First-principles data

Within r2SCAN+rVV10, a neutral Tl vacancy (site 2 of 2) in Tl2O (R-3m) (24-atom cell, O-rich) is found to have a formation enthalpy of 0.71 eV.

Within r2SCAN+rVV10, a neutral Al vacancy (site 2 of 3) in FeIr4Al3 (P4/mmm) (supercell size: 32 atoms, reference: pure elements) is found to have a formation enthalpy of 2.48 eV.

A neutral I vacancy (site 1 of 3) in Na4LiI5 (R-3m) (30-atom cell, from the pure elements) was studied in DFT (PBEsol), where its formation enthalpy equals 3.62 eV.

The neutral B interstitial in Nb3SiN (Cmcm) (supercell size: 30 atoms, reference: pure elements) was studied in r2SCAN+SOC (remark: doubtful: it includes the strain energy of another functional's geometry), where its formation enthalpy equals 2.03 eV.

Within r2SCAN meta-GGA, a neutral P vacancy in InAlPAs (I212121) (32-atom cell, from the pure elements) is found to have a formation enthalpy of 3.54 eV.

A neutral Mg vacancy (next to 2 Bi and 10 Mg) in Mg14MnBi (P-6m2) (supercell size: 32 atoms, reference: pure elements) was studied in SevenNet-l3i5 (machine-learned potential), where its formation enthalpy equals 0.39 eV.

A neutral Se vacancy (next to 1 Ti and 2 Zr) in a sheet of ZrTi2Se6 (supercell size: 27 atoms, reference: pure elements) was studied in r2SCAN meta-GGA, where its formation enthalpy equals 2.50 eV.

Within HSE06 hybrid DFT, a neutral N vacancy in ZrWN (P4/nmm) (supercell size: 24 atoms, reference: pure elements) (remark: doubtful: it includes the strain energy of another functional's geometry) is found to have a formation enthalpy of -0.50 eV.